DFT results

## TlTaO₃ (Pm3̄m, no. 221)
r2SCAN results
shear modulus: 117 GPa
Young's modulus: 296 GPa